Calculated properties

Task: estimate the r2SCAN result for Ba2CaIrO6 [Fm-3m].
Answer: formation energy per atom -2.39 eV/atom

Q: What does isotropic Eliashberg theory in r²SCAN give for BaRh2Zn3 [P6/mmm] (spin-orbit: if heavy)?
A: The r2SCAN-based isotropic Migdal–Eliashberg critical temperature corrected for spin-orbit interaction where applicable is 0.0 K.

Task: estimate the r2SCAN result for Sc3SiTe2 [P-3m1].
Answer: second-largest principal plasma energy ħω_p as a fraction of the largest 1, solar absorptance of a flat surface 59 %, daylight transmittance at a film thickness of 10 nm 36 %, quasi-static Q_LSPR (−ε_1/ε_2) at 633 nm 0.00, reflectance (633 nm) 42 % and 633 nm reflectivity contrast between light polarizations 2 points

Task: estimate the r²SCAN+rVV10 result for Y4Bi3 [I-43d].
Answer: B_0 64 GPa

Task: estimate the AMSET without the carriers' screening of phonons (r²SCAN's bands fitted to HSE06's, with spin-orbit coupling) result for K2PbIn2O6 [C2/m].
Answer: n-type carrier mobility at 900 K computed with AMSET 8 cm²/(V s), peak n-type thermoelectric power factor S²σ at 900 K from AMSET 2.1 μW/(cm K²), Seebeck coefficient calculated with AMSET at 900 K and an electron concentration of 10¹⁹ cm⁻³ -312 μV K⁻¹, peak n-type ZT at 900 K with an assumed lattice thermal conductivity 0.17, μ_e (AMSET, 900 K, second-best axis) 10 cm²/(V s) and polar optical phonon scattering rate of electrons in the pure crystal at 900 K 480.3 per ps

Q: What does strained cells' stresses (r²SCAN) give for BaLaGa3O7 [Cmm2]?
A: The P-wave modulus (AMSET input) is 165 GPa.

Q: What does HSE06 give for PbTi2SnO6 [P4/mmm]?
A: The computed smallest direct gap is 2.06 eV.

Task: estimate the the Boltzmann equation for a metal (r²SCAN, scaled by Ziman's formula, with PBEsol's spin-orbit correction) result for PtAu3Ga2 [Cmc21].
Answer: electrical resistivity due to phonon scattering at 77 K in the Ziman approximation, using r2SCAN with any correction for spin-orbit interaction 8.73 micro-ohm cm